Formula, Space group, Theory, Remark, Largest local moment [μB], net magnetization [T], abs(P(E_F)) [%], Magnetic energy difference ΔE = E_other − E_FM (lowest-energy other order) [meV per magnetic atom]
B₄MnTi, Pbam, DFT-r2SCAN, the magnetic order is undecided, 1.57, 0.00, 0.00, -3